IGZO (space group P2/m), aluminum on the zinc site complexed with nitrogen on the oxygen site (AlZn–NO), Ga and Zn ordered in rows, charge +1, spin 1/2, on the O site with 2 Ga and 2 Zn at a mean 2.03 Å, about Cs symmetry, nucleus: Al with 4 O at 1.79 to 2.22 Å and 1 N at 1.91 Å, part of the defect, 1.91 Å from the atom with the most spin by r²SCAN on HSE06 geometries (remark: the isotropic part lacks core polarization) => ²⁷Al Fermi contact coupling A$_{iso}$ -34.1 MHz, b(²⁷Al) = (A$_∥$ − A$_{iso}$)/2 0.68 MHz
gas-phase reaction Al(CH3CH(CH3)O)(CH3)2 → AlH(CH3)2 + CH3C(CH3)O by r²SCAN-D4//PBE0-D3(BJ) (remark: the same calculation in ωB97M-V missed its lab check) => enthalpy of reaction at 298 K 190.1 kJ mol⁻¹
β-silicon nitride, antisite silicon on the nitrogen sublattice complexed with a nitrogen-site vacancy (SiN–VN), at N sites with 3 Si neighbors (average 1.73 Å) and 3 Si neighbors (average 1.74 Å), spin moment 0 μB in the 0 charge state and 1 μB in the -1 charge state, with the -1 charge state in a metastable structure by DD-r²SCAN (remark: one charge is never the lowest (negative U)) => generalised configuration coordinate offset ΔQ between the 0 and -1 charge states 1.66 amu^½ Å, maximum ionic displacement between the 0 and -1 charge states 0.18 Å
bare MgO(100), surface Mg atom (bonded to 5 O; level with the surface's top heavy atom; one of 16 alike) by HSE06 ΔSCF on r²SCAN+rVV10 geometries (remark: its calibration, in a metal, may not carry over) => Mg 2p3/2 BE (vs. E$_{vac}$, one-point calibration to experiment) 53.91 eV
GeSi$_3$ (space group P$\bar{4}$m2), fluorine interstitial (F$_{\mathrm{i}}$), alloy with ordered site occupancies by r²SCAN with HSE06 band edges (remark: a lower state may be missing; this method missed its lab check) => highest stable charge state 1 e, minimum stable charge state -1 e
RhCp(CO)2 adsorbed on Rh(111) precovered with 1.9 (Cp) per nm², slab area 1.57 × 10⁻¹⁴ cm² per cell by RPBE//rev-vdW-DF2 (remark: the same calculation in rev-vdW-DF2 missed its lab check on clean surfaces) => adsorption energy (negative values indicate binding) -0.94 eV
SnO$_2$ (P42/mnm) doped on the Sn site at an atomic ratio Zr/(Zr + Sn) = 3.12% (8.6×10²⁰ cm⁻³), neutral dopants on a regular lattice, r2SCAN cell of the dopant-free crystal, SOC off by LAK on r²SCAN geometries (remark: not checked against measurements) => ratio of doped to pristine conduction band velocity where E$_F$ would lie with one electron per dopant, corrected for the array's zone folding 0.98, Bloch spectral weight of the unfolded CB where E$_F$ would lie if each dopant donated one electron 96 %, Zr contribution to the conduction band at the energy reached by filling it with one electron per dopant 0.2 %, fraction of the conduction band on the replaced host atom prior to doping, at the filling level for one electron per dopant 1.8 %
gas-phase reaction [Bi(OEt)3]2 → 2 Bi(OEt)3 by a collision-limit estimate on ωB97M-V//PBE0-D3(BJ) (remark: not checked against measurements) => log10 of the upper limit to the high-pressure-limit rate constant (s⁻¹) at 200 °C 10.8, log10 of the upper limit to the high-pressure-limit rate constant (s⁻¹) at 300 °C 12.6